Task: estimate the rev-vdW-DF2 result for the fragmentation of surface-bound Si3H8 into surface-bound SiH3SiH2 and SiH3 on silicon-terminated NbSi2(10-12) with 13.7 predeposited silicon atoms per square nanometer (simulation cell of 1.53 nm² in the surface plane) (remark: the layer has a lower arrangement that the search missed).
Answer: Si-Si distance in the transition state (breaking bond) 2.65 Å, magnitude of the transition state's imaginary frequency (rigid slab) 268 cm-1, net Bader charge on the adsorbate in the transition state 0.04 e and zero-point correction to the forward barrier -0.04 eV